DFT (r2SCAN) gives a neutral S vacancy defect in ScAsS [P4/nmm, no. 129] (in the sulfur-rich limit) a formation enthalpy of 2.77 eV.

r²SCAN+rVV10 predicts that Y2Zn5Si [Cmcm] has a formation energy from the elements of -0.52 eV/atom.

HSE06 with spin-orbit coupling gives calcite-type GaBO3 a calculated E_g of 6.25 eV.

r²SCAN+rVV10, against HSE06's band edges predicts that a Fe interstitial defect in Ge2As2Se5 [P-3m1, no. 164] has a donor level below the CBM of 0.33 eV, an acceptor level position above E_v of 0.41 eV and a deepest defect energy level (above the VBM or below the CBM, whichever is closer) of 0.33 eV.

the study of a defect (r²SCAN, against HSE06's band edges) predicts that Ru incorporated on the Ta sublattice in M'-type LuTaO4 has a defect formation enthalpy at mid-gap E_F under the growth conditions most favourable to the defect of 0.61 eV.

DFT (r2SCAN) gives Sc7ZrW12O48 [P1] a mean atomic volume of 18.6 Å³/atom.

r²SCAN+rVV10 predicts that Ba2OTe [P4/nmm, no. 129] has a formation energy from the elements of -2.52 eV/atom.

DFT (r2SCAN) predicts that NiSn2 [Pnnm, no. 58] has a ρ of 7.83 g/cm³, an E_compound − E_competing phases of 72 meV/atom, a cohesive energy (E_coh) of 3.79 eV/atom and a density of states at the Fermi level of 0.39 per eV per atom.